gas-phase electron–IrH$_{2}$F collision process yielding the IrHF⁺ fragment ion, a neutral H atom and 2 free electrons | r²SCAN-D4//ωB97X-D3(BJ) (remark: not checked against measurements) | 0 K thermochemical threshold energy: 12.53 eV
electron-induced heterolytic cleavage RuO$_{3}$ → RuO$_{2}$⁺ + O⁻ in the gas phase | B2GP-PLYP-D3(BJ)//ωB97X-D3(BJ) (remark: not checked against measurements) | 0 K thermochemical threshold energy: 13.51 eV